[GW (G0W0@r²SCAN)] SnCd₁₁Mg₄Te₁₆ (No. 121), start: r²SCAN: theoretical band gap = 1.6 eV
[r²SCAN+rVV10] La₂Te₂S(130) (No. 36): surface energy = 0.6 J/m²